First-principles data

r²SCAN run on C on O's site with added F near the interface of amorphous SiO2 on amorphous InGaZnO4 (model 2), 2.0 Å into the amorphous InGaZnO4 from interface 1 (remark: one site in one model; one charge is only metastable; the glass itself may hold the carrier; includes a wider rearrangement of the stack; the same calculation in HSE06 missed its lab check) finished: +3/+2 CTL referenced to the VBM of amorphous InGaZnO₄ = 2.31 eV, +3/+1 CTL referenced to the VBM of amorphous InGaZnO₄ = 1.76 eV